First-principles data

PBEsol ΔSCF on r2SCAN geometries run on amorphous SiO2 sandwiched between TiN(001) electrodes with 1.7 additional O atoms/nm², Si atom (bonded to 2 O at 1.63 to 1.70 Å and 2 N at 1.64 to 1.76 Å; bonded to the added N; 2.1 Å into the amorphous SiO2 from the electrode's outer plane) at N on O's site (1.9 Å into the amorphous SiO2 from the electrode's outer plane) in a stack (remark: atoms' shifts narrowly missed their lab check; one small model of the interface; the oxide's binding energies are probably too high) finished: Si 2p core-electron binding energy (CEBE) from the Fermi level, with one-line calibration to experiment = 101.95 eV
r2SCAN ΔSCF run on monoclinic HfO2(010) between Mo(110) electrodes with 5.6 more O per nm², added Si atom (bonded to 8 Mo at 2.47 to 3.05 Å; 0.4 Å into the electrode from the electrode's outer plane) at Si on Mo's site (0.4 Å into the electrode from the electrode's outer plane) in a stack (remark: atoms' shifts narrowly missed their lab check; one small model of the interface; includes a wider rearrangement of the stack) finished: Si 2p core-electron binding energy (CEBE) from the Fermi level, with one-line calibration to experiment = 99.15 eV
r2SCAN ΔSCF run on a-HfO2/a-SiO2 MIM structure (TiN(001) electrodes, added O dose of 1.7 × 10¹⁴ atoms/cm²), Si atom (bonded to 3 O at 1.64 to 1.65 Å and 1 N at 1.67 Å; bonded to the added N; 3.6 Å into the amorphous SiO2 from the electrode's outer plane) at N on O's site (2.1 Å into the amorphous SiO2 from the electrode's outer plane) in a stack (remark: atoms' shifts narrowly missed their lab check; one small model of the interface; the stack has a lower, rebuilt form; the oxide's binding energies are probably too high) finished: Si 2p core-electron binding energy (CEBE) from the Fermi level, with one-line calibration to experiment = 102.02 eV
PBEsol ΔSCF on r2SCAN geometries run on amorphous SiO2 between Mo(110) electrodes with 1.8 more O per nm², Si atom (bonded to 3 O at 1.64 to 1.70 Å and 1 N at 1.74 Å; bonded to the added N; 3.0 Å into the amorphous SiO2 from the electrode's outer plane) at N on O's site (1.5 Å outside the electrode's outer plane) in a stack (remark: atoms' shifts narrowly missed their lab check; one small model of the interface; the stack has a lower, rebuilt form; the oxide's binding energies are probably too high) finished: Si 2p core-electron binding energy (CEBE) from the Fermi level, with one-line calibration to experiment = 102.39 eV
PBEsol ΔSCF on r2SCAN geometries run on TiN(111)/o-Hf0.5Zr0.5O2/TiN(111) capacitor with 5.6 excess O atoms/nm², added Si atom (bonded to 4 O at 1.62 to 1.66 Å; 3.2 Å into the orthorhombic Hf0.5Zr0.5O2 from the electrode's outer plane that the polarization points away from) at Si on Zr's site (3.2 Å into the orthorhombic Hf0.5Zr0.5O2 from the electrode's outer plane that the polarization points away from) in a stack (remark: atoms' shifts narrowly missed their lab check; one small model of the interface; the oxide has a head-to-head domain wall; the oxide's binding energies are probably too high) finished: Si 2p core-electron binding energy (CEBE) from the Fermi level, with one-line calibration to experiment = 103.05 eV